Calculated properties

Ca10N4Se3S (#1) by DFT (r2SCAN) => alloy formation enthalpy from the C2/m parent compounds Ca5N2Se2 and Ca5N2S2 1.245 meV atom⁻¹